Calculated properties

Within HSE06, tetragonal ordered Cd$_{0.25}$Zn$_{0.5}$Hg$_{0.25}$S (space group I$\bar{4}$, #82) is found to have a mean electron mass of 0.16 electron masses.
Within TM, B8P6SbAs (space group Amm2) (-2.4% uniaxial strain along [001]) is found to have a calculated smallest direct gap of 0.878 eV.
Within r2SCAN, orthorhombic ordered Cs$_{0.5}$K$_{0.5}$NaTe (space group Pmma, #51) is found to have a calculated band gap of 2.4 eV.
monoclinic C$_8$H$_6$Se$_2$ (space group P2$_1$/c, #14) (external pressure of 6 GPa) was studied in rVV10, where its lowest optical phonon at the zone centre (negative if imaginary) equals 55.53 cm⁻¹.
Within r2SCAN+rVV10, rhombohedral Sn$_6$H$_{12}$N$_3$OP (space group R3m, #160) is found to have a volume of 16 Å³ per atom.
Within HSE06, rhombohedral PbSn$_4$Te$_5$ (space group R$\bar{3}$m, #166) is found to have a calculated smallest direct gap of 0.421 eV.
trigonal BaMgAg$_2$As$_2$O$_8$ (space group P$\bar{3}$, #147) was studied in SevenNet-0 (machine-learned potential), where its energy of formation equals -1.6 eV per atom.
orthorhombic Na$_2$Ge$_4$O$_9$ (space group Pca2$_1$, #29) was studied in PBEsol, where its energy of formation equals -1.7 eV per atom.
Within MACE-MPA-0 (machine-learned potential), hexagonal Sc$_3$IrCu$_2$Al$_3$ (space group P$\bar{6}$2m, #189) is found to have an elastic constant C44 of 61.04 GPa, a Poisson's ratio (Hill average) of 0.298, a longitudinal speed of sound in a polycrystal of 5.057 km/s, a transverse speed of sound in a polycrystal of 2.711 km/s and an elastic Debye temperature of 348.9 K.
Within HSE06+BSE, cubic BaSrInSbO$_6$ (space group F$\bar{4}$3m, #216) (at the lattice parameters of BaSrNiSbO$_6$) is found to have a refractive index at 589 nm with excitons of 1.983.
Within PBEsol, orthorhombic Ca$_2$HfS$_4$ (space group Pbam, #55) is found to have a mean electron mass of 0.51 electron masses.
Within PBEsol, monoclinic ordered K$_{0.5}$Rb$_{0.5}$CdIrCl$_6$ (space group C2, #5) ([100] axis strained by +2%, remaining dimensions unchanged) (remark: doubtful) is found to have a hole mass (harmonic mean over directions) of 2.866 m_e.
monoclinic ReMo$_2$Te$_6$ (space group C2/m, #12) was studied in r2SCAN, where its density of states within about 0.2 eV of the Fermi level equals 0.564 states/eV per atom.
Sr3Ge2O7 (space group I4/mmm) (-3% uniaxial strain along [110]) was studied in r2SCAN, where its mean transverse strain equals 0.627 %.
tetragonal ordered BaTe$_{0.5}$Se$_{0.5}$ (space group P4/mmm, #123) was studied in PBEsol, where its hole mass (harmonic mean over directions) equals 0.233 m_e.
alpha-cristobalite silica (shear strain of +1.5% between the [001] and [110] directions) was studied in CHGNet 0.3.0 (machine-learned potential), where its energy relative to the unstrained cell equals 0.652 meV/atom and its shear stress equals 0.891 GPa.
Within PBEsol, rhombohedral Ti$_2$Ta$_5$ (space group R$\bar{3}$m, #166) (at the lattice parameters of Ti$_2$Mo$_5$) is found to have a density of states within about 0.2 eV of the Fermi level of 1.463 states/eV per atom.
Within TM, orthorhombic Gd$_3$NbO$_7$ (space group C222$_1$, #20) (external pressure of 15 GPa) is found to have a net moment of 1.9 μB per atom.
Within HSE06, orthorhombic KAlTe$_2$ (space group Cccm, #66) is found to have a volume of 37 Å³ per atom.
Within r2SCAN, cubic AuPF$_6$ (space group F$\bar{4}$3m, #216) is found to have a mean electron mass of 0.61 electron masses.
CaY2O4 (space group Fd-3m) was studied in LDA, where its calculated band gap equals 4.1 eV.
Experimentally, GaP0.5As0.5 (alloy, F-43m) has a smallest direct gap of 2.04 eV (polycrystal, 1e+17 carriers per cm³, 300 K, electroreflectance). Within HISS, monoclinic ordered GaP$_{0.5}$As$_{0.5}$ (space group Cm, #8) ((010)-plane biaxial strain: +3%, cell clamped out of plane) is found to have a calculated smallest direct gap of 1.750 eV.
Within OFR2, cubic MgScIr$_4$ (space group F$\bar{4}$3m, #216) (+1% [111] uniaxial strain) is found to have a density of states within about 0.2 eV of the Fermi level of 0.875 states/eV per atom.
tetragonal VCrIr$_6$ (space group P4/mmm, #123) was studied in OFR2, where its volume equals 14 Å³ per atom.